Computed values

non-crystalline SiOₓ of composition x = 1.5 (Si44O66 cell), reaction Si-Si + H2O → Si-OH + H-Si of one molecule with one Si-Si bond, at one 2.33 Å bond picked as typical, with the attacked Si bonded to 3 O and 1 Si, and the leaving Si to 1 O and 3 Si at angles of 104°, 108° and 114° to the bond, with the molecule beside it, before it reacts | r²SCAN+rVV10 (remark: the glass is a bond-switching model) | Si(attacked)–Si(leaving) distance: 2.32 Å | distance between the attacked Si and the O of the molecule: 2.84 Å | d(O_molecule–H_transferred): 0.97 Å | distance between the leaving Si and the transferred H: 3.12 Å
Si40C44H60 model of a-SiC:H at 42 at% H, reaction Si-Si + HCl → Si-Cl + H-Si of one molecule with one Si-Si bond, at one 2.39 Å bond picked as typical, with the attacked Si bonded to 2 C and 2 Si, and the leaving Si to 1 H, 2 C and 1 Si at angles of 98°, 116° and 116° to the bond, with the molecule beside it, before it reacts | r²SCAN+rVV10 (remark: the glass is a bond-switching model) | Si(attacked)–Si(leaving) distance: 2.38 Å | distance between the attacked Si and the Cl of the molecule: 4.92 Å | d(Cl_molecule–H_transferred): 1.31 Å | distance between the leaving Si and the transferred H: 5.34 Å
Si-rich a-SiN:H with 13 at.% H (Si52N56H16 model), reaction Si-Si + HF → Si-F + H-Si of one molecule with one Si-Si bond, at one 2.6 Å bond picked for a low transition state, with the attacked Si bonded to 2 N and 2 Si, and the leaving Si to 1 N and 3 Si at angles of 109°, 112° and 126° to the bond, in the product | r²SCAN+rVV10 (remark: the glass is a bond-switching model) | Si(attacked)–Si(leaving) distance: 3.28 Å | distance between the attacked Si and the F of the molecule: 1.65 Å | d(F_molecule–H_transferred): 2.07 Å | distance between the leaving Si and the transferred H: 1.49 Å
a-Si:H (10% H, H12Si108 cell), reaction Si-Si + H2O → Si-OH + H-Si of one molecule with one Si-Si bond, at one 2.43 Å bond picked for a low transition state and for a low product, with the attacked Si bonded to 4 Si, and the leaving Si to 4 Si at angles of 62°, 91° and 119° to the bond, with the molecule beside it, before it reacts | r²SCAN+rVV10 (remark: a learned potential made the glass) | Si(attacked)–Si(leaving) distance: 2.38 Å | distance between the attacked Si and the O of the molecule: 3.04 Å | d(O_molecule–H_transferred): 0.98 Å | distance between the leaving Si and the transferred H: 4.05 Å